According to r2SCAN meta-GGA, Sc₄TiN₄ (space group #87) has a product of λ and the phonons' mean square energy in r2SCAN, with any correction for spin-orbit coupling of 574 meV² and a logarithmic mean energy of the phonons that couple of 41.0 meV.
At the HSE06 with spin-orbit coupling level, ordered Mg₀.₇₅Hg₀.₂₅Te (space group #215) shows an excess of the least direct gap over the band gap by HSE06 with spin-orbit coupling of 0.00 eV and a narrowing of HSE06's band gap by spin-orbit coupling of 0.28 eV.
According to r2SCAN+U+rVV10, BaCo(PO4)F (space group P212121) has a bulk modulus of 83 GPa.
According to r2SCAN+rVV10, CuIn₃P₂Te₂ (space group #115) has an energy of formation of -0.33 eV per atom.